Simulation summary

| Crystal | Space group | Case | Functional | Remark | Result |
|---|---|---|---|---|---|
| HfZrS3Te | No. 6 | - | TM | doubtful: the gap is so narrow that the bands may be crossed or inverted | calculated smallest direct gap 0.170 eV |
| SnSi6 | No. 8 | neutral Si vacancy (site 1 of 12), Sn-rich environment, 42 atoms per supercell | GGA-PBEsol | doubtful: a label or description may not fit the structure that was computed | defect formation energy 0.87 eV |
| SrSbO2Cl | No. 11 | - | GGA-PBEsol | - | volume 20.8 Å³/atom |
| BaSrCaTcO6 | I-4 | - | r²SCAN | - | volume 14.1 Å³/atom |
| Sc4Li3AgSe8 | No. 82 | - | GGA-PBEsol | - | mean electron mass 0.63 m_e |
| Sc5SeS5 | No. 12 | (100) slab, 10.9 Å thick film | GGA-PBEsol | - | work function 3.57 eV |
| Cr2Ni13 | No. 2 | neutral Ni vacancy (site 5 of 7), Ni-rich environment, 30 atoms per supercell | HSE | doubtful: it includes the strain energy of another functional's geometry | defect formation energy -9.68 eV |
| Ag2TlAsS4 | No. 23 | (010) slab, 13.6 Å thick film | HSE | - | ionization energy 5.98 eV |
| Cd3ZnSe2Te2 | Amm2 | neutral Cd-on-Te antisite, 32-atom cell | HSE | - | calculated widest gap near the Fermi level 0.996 eV; calculated gap between filled and empty levels 0.996 eV |
| Be2Ru | No. 194 | neutral Ru-on-Be antisite (site 1 of 2), 36 atoms per supercell | GGA-PBEsol | - | density of states within about 0.4 eV of the Fermi level 0.637 states/eV per atom |
| Cu2O | Pn-3m | Ru substituting for Cu, 1 in 16 | GGA-PBEsol | - | substitution energy 2.22 eV |
| VWPd4 | No. 123 | (110) slab, 5.8 Å thick film | r²SCAN | - | work function 4.62 eV |
| SrRu2O6 | No. 162 | (11-20) slab, 5.2 Å thick film | GGA-PBEsol | - | ionization energy 5.10 eV |
| Sc4TaP4N | No. 71 | - | GGA-PBEsol | doubtful: the cell and its end members may not have kept one structure | energy of mixing from Sc4TaN5 and Sc4TaP5 in the Immm structure 163.2 meV/atom |
| Pd2Ga | No. 2 | - | r2SCAN+D3(BJ) | - | density of states within about 0.4 eV of the Fermi level 0.287 states/eV per atom |
| La2PdNiSb2 | No. 187 | (11-20) slab, 9.0 Å thick film | r²SCAN | - | surface energy 1.05 J/m2 |
| YZrP2 | No. 166 | (11-20) slab, 13.3 Å thick film | GGA-PBEsol | - | work function 3.70 eV |
| TaNb | No. 166 | - | MACE-MPA-0 (machine-learned potential) | - | shear modulus (Hill average) 61.14 GPa; Young's modulus (Hill average) 167.0 GPa; highest zone-centre vibration of the computed cell 238.6 cm⁻¹; energy of mixing from Nb and Ta in the Fd-3m structure -20.91 meV/atom; Poisson's ratio (Hill average) 0.366; longitudinal speed of sound in a polycrystal 4.873 km/s |
| TaCo | No. 194 | (10-10) slab, 4.3 Å thick film | GGA-PBEsol | - | net moment 0.36 μB/atom |
| Cu5Sb | No. 12 | (010) slab, 3.7 Å thick film | HSE | doubtful | density of states within about 0.2 eV of the Fermi level 0.215 states/eV per atom |
| Mn2Fe5Co | R3m | Ni substituting for Fe (site 5 of 5), 5% Ni | r²SCAN | doubtful: the cells may be in different spin or electronic states, so their differences needn't come from the stated change | density of states within about 0.4 eV of the Fermi level 0.757 states/eV per atom; net spin moment of the cell 89.68 μB |
| TaNbC2 | No. 141 | - | HSE | - | density of states within about 0.2 eV of the Fermi level 0.280 states/eV per atom |
| Ta3NbMn2 | P4/mmm | (110) surface, 8.7 Å film | GGA-PBEsol | - | work function 4.57 eV |
| Sr2CuF6 | No. 64 | substitutional Li on the Cu site, 1/4 substitution | GGA-PBEsol | doubtful | net spin moment of the cell 2 μB |
| TlInSc2O4 | No. 8 | - | HSE | - | density 5.564 g/cm³; mean distance to the nearest neighbour 2.115 Å; mean distance from Tl to its 3 nearest neighbours 2.707 Å; mean distance from In to its 3 nearest neighbours 2.379 Å |
| YLuSc2O6 | No. 146 | neutral Y vacancy, 40 atoms per supercell | GGA-PBEsol | - | net spin moment of the cell 3 μB; largest spin moment on one atom 0.388 μB |
| Ti2VSi2 | P4/mbm | As substituting for Si, 1 in 12 | GGA-PBEsol | - | substitution energy -0.14 eV |
| Na3SbO4 | No. 91 | - | GGA-PBEsol | - | mean electron mass 0.37 m_e |
| Ti6Ag3Au5 | Amm2 | - | MACE-MPA-0 (machine-learned potential) | - | bulk modulus 136 GPa |
| SrLaFeSnO6 | Pc | Mn substituting for Fe, 1 in 4 | r²SCAN | not the ground state | lattice constant a 5.654 Å; lattice constant b 5.704 Å; lattice constant c 9.740 Å; mean distance from the doped site to its 6 nearest neighbours 2.023 Å; change in volume per atom -0.082 % |
| Cd5S2Se3 | No. 44 | (100) slab, 4.2 Å thick film | GGA-PBEsol | - | electron affinity 3.86 eV |
| Si5Ge3Sn2 | No. 44 | - | GGA-PBEsol | - | calculated gap between filled and empty levels 0.000 eV |